Simulation summary

Formula & Space group & Functional & Remark & ΔH$_{mix}$ relative to PtCo$_{2}$Ni$_{2}$Al$_{5}$ (R3m) and PtCo$_{2}$Ir$_{2}$Al$_{5}$ (R3m) [meV per atom] \\
\hline
Pt2Co4Ni3IrAl10 & Cm & DFT-r2SCAN & doubtful: the reference from which the result counts may be unsound & -5.078 \\